Task: estimate the r2SCAN + Landauer transport result for the O interstitial at the (2 -3 5)/(-1 0 -1) asymmetric GB (104°) of NiSi (MnP structure) (MLIP stability rank 2/156 (rank 1 most stable), solute coverage 0.79 atoms/nm²) (remark: this method missed its lab check on pure metals' clean boundaries; may depend on the cell's size; may not be converged).
Answer: specific resistance added to the clean boundary's 0.21 fΩ m², specific resistance 2.15 fΩ m², mean electron reflection probability (incident from the (2 -3 5) grain) 54.6 %, mean electron reflection probability (incident from the (-1 0 -1) grain) 58.0 % and Landauer conductance per area 0.2620 ×10¹⁵ S/m²

Q: What does RPBE give for an O dangling bond (backed by one Si) near the interface of SiO2 on Si0.75Ge0.25(001) strained to Si (5.3 Å into the amorphous SiO2 from interface 1, total charge 0, reaction: O-H → bare O + H on a nearby anion) (remark: one path at one site in one model; not checked against measurements)?
A: The forward barrier is 2.69 eV, the reverse barrier is 0.38 eV and the reaction energy (final less initial state) is 2.31 eV.

Q: What does HISS give for amorphous indium gallium zinc oxide (In:Ga:Zn = 4:1:1 in atomic ratio) with interstitial oxygen (at a site where it rests at charge 0 as a peroxide ion, with O bonded to In at 2.32 Å, In at 2.35 Å, Zn at 2.49 Å, and O bonded to In at 2.24 Å, In at 2.27 Å, In at 2.62 Å) (remark: a learned potential made the glass; not checked against measurements, and a related check on crystals missed; a single hole may be bound too weakly; one site in one model; includes a lasting rearrangement of the glass)?
A: The transition level below conduction band (0/-1) is 0.54 eV, the transition level below conduction band (-1/-2) is 1.68 eV, the transition level above valence band (0/-1) is 2.67 eV and the transition level above valence band (-1/-2) is 1.53 eV.

Task: estimate the HSE06 ΔSCF on r2SCAN+rVV10 geometries result for a surface Al atom (bonded to 3 N, and to Cl of the adsorbate; 1.7 Å below the adsorbate-free surface's top heavy atom) beside reacted HCl (split into Cl (on Al) and H (on F)) on AlN(0001), with three F for every four top Al atoms (coverage 1.00 per nm²) (remark: its lab check passed, but had no case like this; the slab has an unscreened polarization field; the slab's own field lowers the top's lines by roughly 0.55 eV against the substrate's; its calibration, in a metal, may not carry over; other products may be lower).
Answer: core-level Al 2p3/2 binding energy (from the vacuum level of the adsorbate-free surface, calibrated to one measured line) 80.24 eV

Q: What does r2SCAN+rVV10 give for a free-standing (-111) film of 5 cation layers cut from monoclinic (P21/c) HfO2 (with 1 × (3 O replaced by 2 N) on each face per 44 Å² cell) (remark: not checked against measurements)?
A: The change from the bulk in the spacing between cation layers 1 and 2 (counted from the surface, mean of both faces) is -1.3 % and the change from the bulk in the spacing between cation layers 2 and 3 (counted from the surface, mean of both faces) is 0.4 %.

Q: What does PBEsol on r2SCAN geometries give for an La atom dissolved interstitially in amorphous AlN (charge state +1, averaged over cells) (remark: not checked against measurements; a learned potential made the glass; a lower path may be missing)?
A: The barrier to migrate 10 Å from its lowest site is 4.55 eV.

Q: What does PBEsol ΔSCF on r2SCAN+rVV10 geometries give for a C atom (in C2H6ClSi; bonded to 3 H and Si; one of 2 alike) of reacted SiMe2Cl2 (split into C2H6ClSi (on O) and Cl (with no bond to the surface)) on amorphous Al2O3 with 7.2 OH per nm² (coverage 0.90 per nm²) (remark: its lab check passed, but had no case like this; one small patch, and a learned potential made the glass; the surface is metastable, as it has a lower form; other products may be lower)?
A: The core-level C 1s binding energy (from the vacuum level of the adsorbate-free surface, calibrated to one measured line) is 289.14 eV.

Q: What does RPBE on rescaled rev-vdW-DF2 geometries give for B in place of one N atom in the top plane of the N-terminated ε-TaN(10-11) surface (remark: the same calculation in rev-vdW-DF2 missed its lab check on pure metals)?
A: The substitution energy (B taken from gaseous BH3 minus 3/2 H2, N returned to gaseous NH3 minus 3/2 H2) is 1.52 eV and the segregation energy (from the like site 4.8 Å deep, negative if this site is favored) is 0.97 eV.

Q: What does HSE06 (relaxed in HSE06) give for amorphous indium gallium zinc oxide (In:Ga:Zn = 2:1:3 in atomic ratio) with interstitial hydrogen (N = 162 atoms, sample 6) (remark: a learned potential made the glass; not checked against measurements; the RPA puts such levels lower in energy)?
A: The transition level below conduction band (+1/-1, between each charge's most stable site, counting only the hydride at -1) is -1.15 eV and the transition level below conduction band (+1/-1, between each charge's most stable site) is -0.95 eV.

Task: estimate the collision-limit rate theory on CCSD(T)//ωB97X-D3(BJ) result for the protolytic elimination of HCl from Al(CH3)2Cl + N2H4 to form Al(NH2NH)(CH3)2 in the gas phase (remark: the same calculation in ωB97M-V missed its lab check on rates; no saddle was found, and the real rate may be far lower; the pair may be trapped as a complex; a second search found a slower path, over a saddle).
Answer: log10 of an upper bound on the rate constant in cm³ molecule⁻¹ s⁻¹ (100 °C, high-pressure limit) -20.2, log10 of an upper bound on the rate constant in cm³ molecule⁻¹ s⁻¹ (200 °C, high-pressure limit) -18.0, log10 of an upper bound on the rate constant in cm³ molecule⁻¹ s⁻¹ (300 °C, high-pressure limit) -16.6 and log10 of an upper bound on the rate constant in cm³ molecule⁻¹ s⁻¹ (400 °C, high-pressure limit) -15.6

Task: estimate the HSE06 on r2SCAN geometries result for a Zn atom (with a share of the trapped electrons; neighbours O at 2.02, 2.04 and 2.19 Å; nearest metal Ga at 2.64 Å; 1.73 Å from the defect) at an O vacancy (charge 0; the missing O was bonded to 1 In, 2 Ga and 1 Zn; nearest metals Ga at 1.5 Å, Zn at 1.7 Å, Ga at 2.4 Å, In at 2.5 Å and In at 3.5 Å) in amorphous InGaZnO4 (cooled at 270 K/ps) (remark: such values missed their lab check; a learned potential made the glass).
Answer: quadrupole coupling C_Q of ⁶⁷Zn 19.5 MHz and field-gradient asymmetry η 0.52

Q: What does r2SCAN-D4//PBE0-D3(BJ) give for the gas-phase reaction Ga(OEt)3 + HF → GaF(OEt)2 + EtOH (remark: not checked against measurements)?
A: The reaction enthalpy at 298 K is -26.5 kJ/mol.

Task: estimate the optB88-vdW//PBE0-D3(BJ) result for the gas-phase reaction W((CH3)3CN)2(N(CH3)2)2 → W((CH3)3CN)2(N(CH3)2) + N(CH3)2 (remark: not checked against measurements).
Answer: reaction enthalpy at 298 K 351.8 kJ/mol

Task: estimate the DFT-r2SCAN result for Si_C in tantalum hemicarbide (space group P-3m1) (element-rich limits at μ_i = μ_i(pure element) or where a vacancy formation energy reaches zero, other compounds neglected) (remark: not checked against measurements).
Answer: solution energy (Ta-rich, Si from bulk Si) 2.02 eV and solution energy (C-rich, Si from bulk Si) 4.22 eV

Q: What does transition-state theory on HSE06-D3(BJ)//r2SCAN+rVV10 give for the reaction O-H* + AlMe2(OiPr) → O-AlMe2* + iPrOH (AlMe2(OiPr) = isopropoxodimethylaluminium) on amorphous SiO2 with 4.1 OH/nm² (lateral cell area 1.45 nm², under 10 Pa of gas) (remark: r2SCAN+rVV10 missed its lab check on sticking probabilities; an upper limit; no saddle was found; one patch of a glass that a learned potential made; the slab has a lower form)?
A: The log10 of the net rate per site in s⁻¹, ignoring competing reactions (150 °C) is 4.4, the log10 of the net rate per site in s⁻¹, ignoring competing reactions (250 °C) is 4.3, the log10 of the net rate per site in s⁻¹, ignoring competing reactions (350 °C) is 4.3 and the log10 of the net rate per site in s⁻¹, ignoring competing reactions (450 °C) is 4.3.

Task: estimate the DFT-r2SCAN result for polar o-ZrO2 with 6.25% of the cations replaced by Mn and 3.12% of the O sites left vacant as compensation (unstressed, one Zr30Mn2O62 SQS, +P to −P along the lowest unconstrained path located, 32 f.u. switched) (remark: not checked against measurements; its saddle is one of uniform reversal).
Answer: switching barrier 24.5 meV per formula unit